monoclinic KHgF₂ in Pm, No. 6
functional: r2SCAN
mean atomic volume: 23 Å^3/atom

ZnPtO3 in R-3
functional: r2SCAN
Pugh's ratio B/G: 4.40
compressional wave velocity: 5.02 km/s
shear sound velocity: 2.09 km/s
v_m: 2.37 km/s
Debye temperature: 319 K
minimum lattice thermal conductivity κ_min: 1.0 W/m-K

tetragonal YPt₂Al₉ in I4₁/amd, No. 141
functional: r2SCAN
E_f: -0.6 eV/atom

CaInBi in Cmcm
functional: r2SCAN+rVV10
shear modulus: 23.4 GPa
Young's modulus (Y): 58.7 GPa
transverse contraction ratio: 0.25
ρ_calc: 6.27 g/cc
bulk modulus −V(∂P/∂V): 39.5 GPa
universal anisotropy: 0.20